La2NiSi3 (Pmm2), on the lattice of Sr2NiSi3 / PBEsol / density of states N(E) averaged over approximately EF ± 0.2 eV: 0.605 states/eV per atom / ħω_p (directional average): 3.089 eV / mean ρ0 × λ over crystal directions: 20.73 10⁻¹⁶ Ω m²
AuCaSr₂ (#99) / r2SCAN / unit-cell parameter a: 3.852 angstrom / c-axis lattice parameter: 10.07 angstrom / density: 4.585 g/cm3 / average nearest-neighbor distance ⟨dNN⟩: 3.366 angstrom
scandium tantalate (#119) / LDA / elastic modulus C13: 132.0 GPa / elastic modulus C33: 196.8 GPa / elastic modulus C44: 31.34 GPa / Poisson's ratio (Hill): 0.363 / longitudinal sound velocity vl (polycrystalline): 6.484 km s⁻¹ / polycrystalline transverse sound velocity: 3.005 km s⁻¹
cubic antiperovskite Li₃SeF / PBEsol (remark: without LO-TO splitting) / highest optical phonon frequency at Γ: 429 cm⁻¹
MoTaSi₂C₄ (#156), at p = 4 GPa / HSE06 / volume: 11.7 Å³ per atom
SiN2 (Pa-3), +1% uniaxial strain along [110] / DD-RSH-CAM / computed minimum vertical band gap: 8.145 eV
C15 Co₂Nb (#227) / r2SCAN / density of states N(E) averaged over approximately EF ± 0.2 eV: 1.475 states/eV per atom
In3Al4P7 (R3m), +3.6% uniaxial strain along [1-100] / r2SCAN / computed energy gap: 1.49 eV
ZnTe (P63mc), at 2 GPa / PBEsol / frequency of the lowest Γ-point optical mode (negative values denote imaginary frequencies): 25.35 cm⁻¹
IrCuAl4 (R-3m) / PBEsol / formation enthalpy: -0.43 eV atom⁻¹
AlZn₂ (#139) / SevenNet-0 (machine-learned potential) (remark: doubtful: it relaxed to a cell whose proportions differ from the given one's by over 8%) / formation enthalpy: 0.03 eV atom⁻¹
ordered GaBr₀.₅Cl₀.₅ (#38) / PBEsol0 (remark: doubtful: it includes the strain energy of another functional's geometry) / formation energy referenced to the Cmcm phases of GaCl and GaBr: 1.148 meV/atom
GaRe₅ (#65), (100) in-plane biaxial strain of -3% / LAK / density of states N(E) averaged over approximately EF ± 0.2 eV: 0.789 states/eV per atom
CuNbHf (#129) / mBEEF / volume: 16.7 Å³ per atom
SnPbTe2 (R-3m) / r2SCAN / volume: 33.6 Å³ per atom
InGaBaS₄ (#125) / SevenNet-0 (machine-learned potential) / elastic modulus C44: 10.59 GPa / Poisson's ratio (Hill): 0.289 / longitudinal sound velocity vl (polycrystalline): 3.392 km s⁻¹ / polycrystalline transverse sound velocity: 1.848 km s⁻¹ / Debye temperature derived from elastic moduli: 203.3 K